Simulation summary

Crystal  Symmetry  System  Functional  Remark  Result
a single Co adatom at a close-packed step of fcc Co(100)  -  -  transition-state theory on RPBE  the same calculation in r2SCAN+rVV10 missed its lab check on barriers  rate per path of hopping along the step's foot (25 °C) 5.7e+06 s⁻¹; rate per path of hopping along the step's foot (100 °C) 8.5e+07 s⁻¹; rate per path of hopping along the step's foot (250 °C) 1.9e+09 s⁻¹; rate per path of hopping along the step's foot (400 °C) 1e+10 s⁻¹
monoclinic HfO2  P21/c  F on O's site next to Zr on Hf's site, charge +1, on the O site with 3 Hf at 2.04 to 2.14 Å, atom: Zr with 6 O at 2.04 to 2.22 Å and 1 F at 2.30 Å, part of the defect  r2SCAN  -  Bader charge of Zr (ground state) 2.67 e
step in which adsorbed CH3C(O)CHCHCHCH and adsorbed O react to give adsorbed CH2C(O)CHCHCHCH and adsorbed OH on Pt(111)  -  -  rev-vdW-DF2  this method missed its lab check; the barrier may be too low, as DFT didn't follow the whole path  activation barrier from the separately adsorbed reactants 1.08 eV
layered hexagonal (held flat) GaN with Mg on 16.7% of the cation sites and Zr on 16.7% of the cation sites  -  clamped to the wurtzite phase's (0001) plane at +2% biaxial strain, one quasi-random Ga32Mg8Zr8N48 cell  r2SCAN  not checked against measurements  lattice constant a 3.359 Å; lattice constant c 4.778 Å
α-cristobalite SiO2(101) surface with 4.9 single silanol groups per nm²  -  band of the bend of OH bonded to Hf and Si (the lower in wavenumber of 2 such; one mode per cell) at the reacting site before the step Hf-O-H* + ZnEt2 → Hf-O-ZnEt* + C2H6 (earlier: HfCl4 binds at O-H and loses Cl as HCl, then H2O replaces the grafted group's Cl with OH, releasing HCl (three times)), supercell cross-section 1.6 nm²  r2SCAN+rVV10  such values missed their lab check in r2SCAN+rVV10; less sure, as it couples to atoms that were held  harmonic wavenumber 521 cm-1
sapphire (Al2O3)  -  hafnium-for-aluminum substitution complexed with a silicon-for-aluminum substitution, charge -1, spin 1/2, about C3 symmetry, nucleus: Si with 3 O at 1.87 Å, part of the defect and with the most spin  DD-PBE0 on HSE06 geometries  this charge is never the stable one  net spin on the atom (in its Voronoi cell) 0.490 electrons
Rh  Fm-3m, cubic  (111) cleavage with Os replacing Rh atoms at the fracture plane, 1 Os per 4 primitive in-plane unit cells (planar density 4.0 × 10¹⁴ cm⁻²), electrically neutral cell, cleaved between layers initially 2.19 Å apart, Os on the relaxed fracture surface  r2SCAN  r2SCAN probably overstates the clean faces' magnetism  Bader charge of Os 0.06 e; shortest Os-Rh distance 2.577 Å; height of Os above the outermost host atom -0.11 Å
water-induced splitting of the Si–N linkage of SiF3-NHSi(OH)3 (a molecular model of silicon nitride) in aqueous media  -  3 additional explicit water molecules, pure water, associative mechanism  ωB97M-V/C-PCM//B3LYP-D4  this method missed its lab check; no saddle was found, so a constrained structure stands in for it  Gibbs energy of the fourth transition state relative to the separated reactants (Si-N breaks, 25 °C) -11.9 kJ/mol
Si  Fd-3m, cubic  interstitial Zn at the Frank partial of vacancy type, Burgers vector 1/3⟨111⟩, line along ⟨110⟩, fault plane (111), core structure: 5/7 ring, with every atom fourfold, one defect per 15.4 Å of line  r2SCAN  not checked against measurements  transition level above the bulk valence band (+2/+1, in the bulk) 0.03 eV; transition level above the bulk valence band (+1/0, in the bulk) 0.40 eV
4H-SiC  P63mc  F on C's site next to a vacancy of Si, 4H polytype, charge -2, C1 but nearly Cs symmetry, atom: the defect's F, with 1 Si as neighbours  r2SCAN  -  single-atom (Einstein) wavenumber (stiffest axis, with all other atoms held) 615 cm-1; single-atom (Einstein) wavenumber (middle axis, with all other atoms held) 278 cm-1; single-atom (Einstein) wavenumber (softest axis, with all other atoms held) 245 cm-1
H at an interstitial site in amorphous In-Ga oxide (In:Ga = 1:2 at. ratio)  -  180-atom supercell, sample 2  DD-PBE0 + transition-state theory with r2SCAN prefactors  a learned potential made the glass; the activation energy is too high, to judge by measurements  activation energy of the defect's diffusivity (charge +1, 100 to 400 °C) 1.09 eV; log10 of the diffusivity's Arrhenius prefactor in cm²/s (charge +1, 100 to 400 °C) -1.9
Ge(111) with a single hydrogen atom chemisorbed on each first-layer germanium atom  -  etch step (*Ge)SiF3 + HCl(g) → *GeH + SiClF3(g) (HCl breaking the last Si-Ge back bond), supercell cross-section 1.25 nm²  RPBE//r2SCAN+rVV10  not checked against measurements  adsorption energy before reaction (negative if bound) 0.05 eV; reaction energy (from the separated reactants to the separated products) -0.66 eV; reaction energy (from the separated reactants to the adsorbed products, before desorption) -0.53 eV; desorption energy of the gaseous product -0.13 eV
gas-phase RuHCl3···BH3 adduct formed prior to ligand exchange to RuH2Cl2 and BH2Cl  -  multiplicity = 1  ωB97X-D3(BJ)  a ground state's spin is unsure  entropy at 298 K and 1 bar relative to the separated reactants -144.5 J/(mol K)
amorphous In-Ga mixed oxide with a molar In-to-Ga ratio of 3:1  -  Ga atom (bonded to 5 O at 1.85 to 2.04 Å), quenched sample no. 5, free of defects  LAK on r2SCAN geometries  such values missed their lab check; a learned potential made the glass  quadrupole coupling C_Q of ⁷¹Ga -14.9 MHz
monoclinic ZrO2  P21/c, monoclinic  niobium-for-zirconium substitution complexed with a silicon-for-zirconium substitution, charge 0, spin 1/2, about C1 symmetry, nucleus: Nb with 7 O at 2.00 to 2.51 Å, part of the defect and with the most spin  DD-PBE0 on HSE06 geometries  transition-metal guests' couplings missed their lab check; much of the isotropic part may be the PAW potential's error; the PAW potential put a test molecule's isotropic part far off; the orbital term is left out, and may be large  isotropic ⁹³Nb hyperfine coupling a -241 MHz
hexagonal La2O3  P-3m1  Al on La's site next to Y on La's site, charge 0  r2SCAN  -  Bader charge of O (one atom 1.3 Å from the defect's centre) -1.50 e; Bader charge of O (one atom 1.5 Å from the defect's centre) -1.53 e; Bader charge of O (mean over 2 atoms 2.8 Å from the defect's centre) -1.39 e; Bader charge of O (mean over 2 atoms 2.9 Å from the defect's centre) -1.53 e; Bader charge of O (one atom 3.2 Å from the defect's centre) -1.45 e; Bader charge of La (one atom 3.2 Å from the defect's centre) 2.09 e
NbC  Fm-3m  O trapped at a vacancy of Nb, O next to 5 Nb, host C displaced off the lattice sites, including the vacancy's formation, O taken from H2O with release of H2, removed Nb referred to the pure element  PBEsol on rescaled r2SCAN geometries  not checked against measurements; the defect's cell may have distorted, which slightly raises its energy  solution energy (without zero-point energy) 5.01 eV; solution energy (with zero-point energy from r2SCAN) 4.77 eV
the gas-phase insertion Al(CH3)3 + SiHCl → Al(SiHClCH3)(CH3)2  -  -  CCSD(T)//ωB97X-D3(BJ)  an atom bridges the metal and another atom in the product  reaction enthalpy at 298 K -185.7 kJ/mol
amorphous InGaZnO_x (In/Ga/Zn molar ratio 10/1/1)  -  Ga atom (neighbours O at 1.81, 1.85, 1.86 and 1.87 Å; nearest metal In at 3.11 Å), quenched sample no. 5, free of defects  HSE06 ΔSCF on r2SCAN geometries  not checked against measurements; a learned potential made the glass  core-level Ga 2p binding-energy shift (relative to its element's mean in the defect-free film) 0.07 eV
single W atom on S-deficient freestanding monolayer 1T-TiS2, one S atom removed from the top surface  -  -  r2SCAN+rVV10  not checked against measurements; a lower path may be missing; assumes that the spin changes freely; at its deepest site the atom has taken the place of one Ti, which it pushed off  barrier to pass through the sheet from its deepest site 2.14 eV
monoclinic (P21/c) HfO2 with In on 6.25% of the cation sites and compensating vacancies on 1.56% of the O sites  -  clamped to the polar phase's (111) plane at 0% biaxial strain, in its own lowest orientation, one quasi-random Hf30In2O63 cell  r2SCAN+rVV10  not checked against measurements; the monoclinic phase is strongly distorted  energy relative to the polar Pca21 film 39.5 meV per formula unit
reaction of SiCl4 with CH3C(O)OH to form SiCl3OC(CH3)(O) and HCl in the gas phase  -  -  ωB97X-D3(BJ)  -  Si-O distance (new bond in the first product) 1.65 Å; Si-O Mayer bond order (new bond in the first product) 1.18; Hirshfeld charge on the Si in the first product 0.41 e; H-Cl distance (new bond in the second product) 1.28 Å; H-Cl Mayer bond order (new bond in the second product) 0.99
amorphous InGaZnO4 with 6.9 OH per nm²  -  band of the bend of OH bonded to Ga and In (one mode per cell) at the reacting site after the step O-H* + Si2Cl6 → O-Si(SiCl3)Cl2* + HCl (SiCl3 = trichlorosilyl), 1.2 nm² cell  rev-vdW-DF2  not checked against measurements; one small patch, and a learned potential made the glass; the product may have lower forms  infrared intensity (per cell, field normal to the surface) 1.1 km/mol
[NbO(H2PO4)2(OH)(H2O)2] (solvent: water)  -  distorted octahedral, singlet, ligand bound by 2 phosphoryl O, protonated at phosphoryl O ×4; ligand, in any protonation state: phosphate  ωB97M-V/SMD//B3LYP-D4 with no outer waters  -  lowest Wiberg bond order from Nb to the ligand's phosphoryl O 0.52; highest Wiberg bond order from Nb to the ligand's phosphoryl O 0.63; Wiberg bond order from Nb to oxo 1.89; Wiberg bond order from Nb to hydroxide 0.95; lowest Wiberg bond order from Nb to water 0.17; highest Wiberg bond order from Nb to water 0.33
gas-phase dissociative ionization e⁻ + CoCp(OH2) → CoCp + H2O⁺ + 2 e⁻  -  -  CCSD(T)//ωB97X-D3(BJ)  not checked against measurements; some of this molecule's thresholds have a large triples correction  thermochemical threshold energy at 0 K 13.44 eV
In atom dissolved interstitially in amorphous Cu50Ta50  -  initially placed in the largest voids and relaxed, averaged over sites  RPBE on r2SCAN geometries  not checked against measurements; a learned potential made the glass  solution energy (against bulk In) 1.00 eV; solution energy at the easiest hop's saddle (against bulk In) 2.00 eV
a single Nb adatom on Ir(111)  -  -  PBEsol  the same calculation in r2SCAN+rVV10 missed its lab check on metal adatoms  adsorption energy from the free atom (negative if bound) -7.789 eV
first transition state in the aqueous cleavage of the Si-O bond of SiF3-OTi(OH)3 (a cluster model of a silicate of Ti) by H3PO4  -  3 further explicit waters, etchant at 1 mol/L, associative path; at this point: Si-O forms  ωB97M-V/SMD//B3LYP-D4  -  Si-O Wiberg bond order (bond to the leaving group) 0.80; intrinsic atomic orbital charge on the central Si 2.04 e; intrinsic atomic orbital charge on the leaving O -0.90 e; Si-O Wiberg bond order (forming bond) 0.24
CHCHCHCHCH adspecies on the Al termination of NiAl(100)  -  -  r2SCAN+rVV10//rev-vdW-DF2  the same calculation in rev-vdW-DF2 missed its lab check  formation energy (against CH4(g) and H2(g)) 4.45 eV
gaseous Mg(O2CH)  -  name: (formato)magnesium  G0W0@ωB97X-D3(BJ)//ωB97X-D3(BJ)  not checked against measurements  binding energy of occupied level 1 (counted from the highest, with levels of like energy grouped) 7.3 eV; binding energy of occupied level 2 (counted from the highest, with levels of like energy grouped) 11.7 eV; binding energy of occupied level 3 (counted from the highest, with levels of like energy grouped) 12.5 eV; binding energy of occupied level 4 (counted from the highest, with levels of like energy grouped) 15.5 eV; binding energy of occupied level 5 (counted from the highest, with levels of like energy grouped) 16.3 eV; binding energy of occupied level 6 (counted from the highest, with levels of like energy grouped) 17.1 eV
inward migration of atomic sulfur at the (111) surface of molybdenum  -  1.9 S/nm², surface → subsurface (2.15–4.3 Å), most stable sites  RPBE + harmonic transition-state theory on rescaled rev-vdW-DF2 geometries and vibrations  not checked against measurements; the saddle leads to a state with a displaced host atom  log10 of the rate constant in s⁻¹ (200 °C) -57.0; log10 of the rate constant in s⁻¹ (300 °C) -44.9; log10 of the rate constant in s⁻¹ (400 °C) -36.4
Ru in place of one Ti atom 0.4 Å below the Si/Ti-terminated TiSi(210) surface  -  axes b < c < a  r2SCAN+rVV10 on rescaled rev-vdW-DF2 geometries  the same calculation in rev-vdW-DF2 missed its lab check on pure metals  substitution energy (Ru taken from solid Ru, Ti returned to solid Ti) 0.35 eV; segregation energy (from the like site 5.1 Å deep, negative if this site is favored) -1.07 eV